Calculated properties

defect chalcopyrite CdAl2Te4 (I-4) / r2SCAN+rVV10 shifted to the HSE06 gap / long-wavelength limit of the optical refractive index n∞ 2.68 / high-frequency dielectric constant 7.20 / index of refraction at 589 nm 2.95 / Δn (long-wavelength limit) 0.008 / optical anisotropy Δn (589 nm) 0.004 / threshold energy for direct absorption of 1 per micrometer 2.62 eV
K₃LiPd₂O₆ (C2/m) / r²SCAN / average Bader volume of K 15.8 Å3 / average Bader volume of Li 3.1 Å3 / average Bader volume of Pd 11.7 Å3 / average Bader volume of O 12.6 Å3
Ag2ZnAl (P4/mmm) / r²SCAN / average Bader volume of Ag 19.7 Å3 / average Bader volume of Zn 13.1 Å3 / average Bader volume of Al 10.3 Å3
Ba₂HfNbN₄ (P4mm) / r²SCAN / DOS at the Fermi level 0.49 per eV per atom
Sc₄Zr₂S₉ (P3̄c1) / r²SCAN / average Bader volume of Sc 10.3 Å3 / average Bader volume of Zr 13.5 Å3 / average Bader volume of S 27.9 Å3
Na3CePr2S6 (C2/m) / r2SCAN+rVV10 (remark: 4f levels left out) / calculated VBM–CBM gap 0.61 eV
RbLi₂NbS₄ (I4̄2m) / r2SCAN+rVV10 / in-plane electron effective mass m*ab 2.6 mₑ / conduction-band effective mass along c 1.0 mₑ
zirconium silicon selenide (ZrSiSe) (P4/nmm) / r²SCAN / bulk modulus B0 73 GPa [experiment: bulk modulus 80 GPa (tetragonal P4/nmm, 298 K, Birch-Murnaghan fit, B0' = 16, high-pressure synchrotron XRD)]
Y2O2(SO4) (C2/c) / r²SCAN / electric field gradient Vzz at Y 6.36 ×10²¹ V/m² / asymmetry parameter η of the Y EFG tensor 0.22 / electric field gradient Vzz at S 1.12 ×10²¹ V/m² / asymmetry parameter η of the S EFG tensor 0.24 / magnitude of CQ(S) 1.88 MHz / highest nuclear quadrupole resonance frequency of sulfur 0.947 MHz
Ag4Zn3Al (P4/mmm) / r²SCAN / bandwidth of hyperbolic dispersion 0.00 eV / avg. Im ε_inter for λ from 800 to 2500 nm 16
La2SnN (Cccm) / r2SCAN+rVV10 / shortest La–N distance 2.34 Å / shortest La–Sn distance 3.26 Å
AgGe₂Te₄ (P4̄2m) / r2SCAN+rVV10 / electric field gradient Vzz at Ag -0.59 ×10²¹ V/m² / asymmetry parameter η of the Ag EFG tensor 0.00 / electric field gradient Vzz at Ge 0.75 ×10²¹ V/m² / asymmetry parameter η of the Ge EFG tensor 0.93 / magnitude of CQ(Ge) 3.54 MHz / highest nuclear quadrupole resonance frequency of germanium 0.546 MHz
FeCrO₂F₂ (Pmm2) / r2SCAN+U+rVV10 / conduction-band effective mass 4.00 mₑ
MgTa₂Pd₉ (P4/mmm) / r²SCAN / calculated VBM–CBM gap 0.00 eV
RbHTeOF₄ (C2/c) / r²SCAN / elastic constant C11 39.2 GPa / elastic constant C12 10.3 GPa / elastic constant C13 5.6 GPa / elastic constant C22 40.5 GPa / elastic constant C23 11.0 GPa / elastic constant C33 36.1 GPa
Ti₂PdN (R3m) / r²SCAN / absorption cross section per unit volume of a small sphere in water from 400 to 700 nm 15 μm²/μm³ / absorption cross section per unit volume of a small sphere in water from 700 to 1350 nm 5.1 μm²/μm³
CuPtIrS4 (Imma) / r2SCAN shifted to the HSE06 gap / long-wavelength limit of the optical refractive index n∞ 3.68 / high-frequency dielectric constant 13.6 / index of refraction at 589 nm 4.06 / Δn (long-wavelength limit) 0.153 / optical anisotropy Δn (589 nm) 0.182 / threshold energy for direct absorption of 1 per micrometer 1.12 eV
Ni₁₂CuAl₃ (P4/mmm) / r²SCAN / magnetic moment at the Cu site 0.07 Bohr magnetons
Ba4AgAuO6 (Cmcm) / r²SCAN / average net Bader charge per Ag atom 0.47 e / average net Bader charge per Ba atom 1.52 e / average net Bader charge per Au atom 0.90 e / average net Bader charge per O atom -1.24 e
CaCr₃O(PO₄)₃ (P2₁/m) / HSE06 / calculated lowest direct bandgap 2.97 eV
ScFeB₂ (Pnma) / r²SCAN / magnetic moment at the Sc site -0.12 Bohr magnetons / magnetic moment at the Fe site 1.30 Bohr magnetons
TaCoAl₅ (P4/mmm) / r²SCAN / DOS at the Fermi level 0.43 per eV per atom
Ac2NpPuN6 (P21/c) / r²SCAN / Ac 6d orbital occupancy per atom 1.2 / band center ε_6d − E_VBM of occupied Ac states -2.83 eV / Ac 5f orbital occupancy per atom 0.4 / band center ε_5f − E_VBM of occupied Ac states -2.54 eV / Np 6d orbital occupancy per atom 1.9 / band center ε_6d − E_VBM of occupied Np states -3.35 eV
FeCo14Zn (Amm2) / r²SCAN / magnetic moment at the Fe site 2.95 Bohr magnetons / magnetic moment at the Zn site -0.06 Bohr magnetons